Computed values

tetragonal Ga4BAs5 (I-4m2, No. 119) (+1% uniaxial strain along [100]) was studied in r²SCAN, where its energy relative to the unstrained cell equals 0.877 meV/atom and its uniaxial stress, positive in tension equals 1.339 GPa.
rhombohedral indium gallium zinc oxide (R3m, No. 160) (-1.5% uniaxial strain along [11-20]) was studied in optB88-vdW, where its energy relative to the unstrained cell equals 1.305 meV/atom and its uniaxial stress, positive in tension equals -2.311 GPa.
Within PET-OMAD-S (machine-learned potential), orthorhombic Ga2AlN3 (Imm2, No. 44) (+2% biaxial strain in the (001) plane) is found to have an energy relative to the unstrained cell of 6.785 meV/atom and a mean in-plane stress, positive in tension of 4.785 GPa.
Within r²SCAN, monoclinic ordered RbIBr0.5Cl0.5 (Cm, No. 8) (+3.38% shear strain between [001] and [010]) is found to have an energy relative to the unstrained cell of 1.430 meV/atom and a shear stress of 0.310 GPa.
Within SevenNet-0 (machine-learned potential), AlCu (P6/mmm) (+2.4% uniaxial strain along [1-100], other dimensions held) is found to have an energy relative to the unstrained cell of 4.210 meV/atom and a uniaxial stress, positive in tension of 3.526 GPa.
Within r²SCAN, Cd2HgZnS4 (R3m) (+3% uniaxial strain along [1-100]) is found to have an energy relative to the unstrained cell of 3.509 meV/atom and a uniaxial stress, positive in tension of 1.598 GPa.
tetragonal selenious anhydride (P42/mbc, No. 135) (+2.25% shear strain between [110] and [001]) was studied in r²SCAN+D3(BJ), where its energy relative to the unstrained cell equals 0.219 meV/atom and its shear stress equals 0.209 GPa.
Within HSE06, CsWBr6 (R-3m) (+4.5% biaxial strain in the (0001) plane, other dimensions held) is found to have an energy relative to the unstrained cell of 3.781 meV/atom and a mean in-plane stress, positive in tension of 0.236 GPa.